First-principles data

Crystal  Space group  Functional  Result
hexagonal ordered Hf₀.₅Zr₀.₅N  P6₃/mmc, #194  DFT-PBEsol  resistivity at 300 K of a square wire 8 nm wide 30.9 μΩ cm
Ca2MgCd  Fm-3m  DFT-PBEsol  resistivity at 300 K of a square wire 8 nm wide 23.0 μΩ cm; product of density and phonon-limited resistivity at 300 K 39.7 μΩ cm g/cm³
Na3Tl2  R-3m  DFT-PBEsol  resistivity at 300 K of a square wire 8 nm wide 45.1 μΩ cm
tetragonal Nb₃Re  P4/mmm, #123  DFT-PBEsol  resistivity at 300 K of a square wire 8 nm wide 14.7 μΩ cm
Zr2PI2  P-3m1  DFT-PBEsol  resistivity at 300 K of a square wire 8 nm wide 39.6 μΩ cm
BaCd2GeSi  I4mm  DFT-PBEsol  resistivity at 300 K of a square wire 8 nm wide 72.4 μΩ cm
cubic Pd₄Cu₃Zn  Im3̄m, #229  DFT-PBEsol  resistivity at 300 K of a square wire 8 nm wide 26.7 μΩ cm
hexagonal Sc₂CSb  P6₃/mmc, #194  DFT-PBEsol  resistivity at 300 K of a square wire 8 nm wide 30.3 μΩ cm